{"compound": "C14H4I6N4", "space_group": "P-1", "method": "rVV10", "remark": "doubtful", "electron effective mass [m_e]": 4.59}
{"compound": "COSe", "space_group": "R3m", "system": "+4.5% biaxial strain in the (10-10) plane", "method": "r2SCAN+D3(BJ)", "remark": "doubtful", "electron effective mass [m_e]": 1.67}
{"compound": "Ga5Al3TeSe7", "space_group": "P3m1, No. 156", "method": "rev-vdW-DF2", "electron effective mass [m_e]": 0.13}
{"compound": "HgBi2O4", "space_group": "C2/m, No. 12", "method": "HSE06 hybrid DFT", "remark": "doubtful", "electron effective mass [m_e]": 0.89}
{"compound": "Rb4NaI5", "space_group": "Immm, No. 71", "method": "DFT (PBEsol)", "electron effective mass [m_e]": 0.32}
{"compound": "CuGaTi2S6", "space_group": "R3, No. 146", "method": "DFT (PBEsol)", "remark": "doubtful: the gap is so narrow that the bands may be inverted", "electron effective mass [m_e]": 0.57}
{"compound": "PbBiSe2F", "space_group": "P4/nmm", "method": "r2SCAN meta-GGA", "electron effective mass [m_e]": 0.19}
{"compound": "MgAu2SiS2Se2", "space_group": "C2, No. 5", "method": "DFT-LDA", "electron effective mass [m_e]": 0.52}
{"compound": "SnGe4Te5", "space_group": "Cm, No. 8", "system": "uniaxial strain ∥ [100]: -2%", "method": "mBJ", "remark": "doubtful", "electron effective mass [m_e]": 0.08}
{"compound": "CH8N4O4Se", "space_group": "P-1, No. 2", "method": "HSEsol", "electron effective mass [m_e]": 0.87}
{"compound": "MgZn2Se2Te", "space_group": "P3m1, No. 156", "method": "r2SCAN meta-GGA", "electron effective mass [m_e]": 0.14}
{"compound": "InScN2", "space_group": "P-3m1, No. 164", "method": "HSE06 hybrid DFT", "electron effective mass [m_e]": 0.21}
{"compound": "SrCaSnPbTe4", "space_group": "P2/m", "method": "DFT (PBEsol)", "electron effective mass [m_e]": 0.18}
{"compound": "YScGe2O7", "space_group": "C2, No. 5", "method": "HSE06 hybrid DFT", "electron effective mass [m_e]": 0.46}
{"compound": "Sc2GaAlN4", "space_group": "I-4, No. 82", "method": "DFT-LDA", "electron effective mass [m_e]": 1.81}
{"compound": "K2TeCl4I2", "space_group": "I4/mmm, No. 139", "method": "r2SCAN meta-GGA", "electron effective mass [m_e]": 0.47}
{"compound": "Ho2CN2O2", "space_group": "P-3m1, No. 164", "system": "at 20 gigapascals", "method": "HSE06 hybrid DFT", "electron effective mass [m_e]": 0.71}
{"compound": "magnesium monosulfide", "space_group": "P63mc, No. 186", "method": "r2SCAN meta-GGA", "electron effective mass [m_e]": 0.27}
{"compound": "K2SI3Br3", "space_group": "Fmm2, No. 42", "system": "(001) plane strained biaxially by +0.8%", "method": "DFT (PBEsol)", "electron effective mass [m_e]": 0.22}
{"compound": "GaAl4AsSb4", "space_group": "Imm2, No. 44", "system": "at 4 gigapascals", "method": "r2SCAN meta-GGA", "electron effective mass [m_e]": 0.18}
{"compound": "Sr2CuAuO4", "space_group": "C2/m, No. 12", "method": "MS-PBEl", "electron effective mass [m_e]": 1.60}
{"compound": "SrGe5Te6", "space_group": "C2/m, No. 12", "method": "DFT (PBEsol)", "remark": "doubtful", "electron effective mass [m_e]": 0.10}
{"compound": "C4H12I4N2", "space_group": "P-1, No. 2", "system": "at 3 gigapascals", "method": "DFT-LDA", "remark": "doubtful", "electron effective mass [m_e]": 1.04}
{"compound": "C2H6N10O2", "space_group": "P-1, No. 2", "method": "optB86b-vdW", "remark": "doubtful", "electron effective mass [m_e]": 3.22}
{"compound": "TaVO5", "space_group": "Pmc21, No. 26", "system": "(001) plane strained biaxially by +4.5%", "method": "DFT (PBEsol)", "electron effective mass [m_e]": 1.39}
{"compound": "CS14", "space_group": "R-3m, No. 166", "method": "DFT-LDA", "electron effective mass [m_e]": 0.68}
{"compound": "LiLa2FeO6", "space_group": "R-3, No. 148", "system": "uniaxial strain ∥ [0001]: +1.5%", "method": "LDA+U", "remark": "not the ground state", "electron effective mass [m_e]": 1.39}
{"compound": "In4GaAlN6", "space_group": "P3, No. 143", "method": "LAK", "electron effective mass [m_e]": 0.12}
{"compound": "Si3GeC2", "space_group": "Cmc21, No. 36", "system": "uniaxial strain ∥ [100]: +1%", "method": "DFT (PBEsol)", "electron effective mass [m_e]": 0.31}
{"compound": "Li2MnSiSe4", "space_group": "I-42m, No. 121", "method": "DFT (PBEsol)", "electron effective mass [m_e]": 1.72}
{"compound": "C7H5NS5", "space_group": "P-1, No. 2", "system": "-1.5% [100] uniaxial strain, lateral dimensions fixed", "method": "r2SCAN+D3(BJ)", "electron effective mass [m_e]": 1.51}
{"compound": "MgAlInHfO6", "space_group": "R3, No. 146", "method": "r2SCAN+rVV10", "electron effective mass [m_e]": 0.41}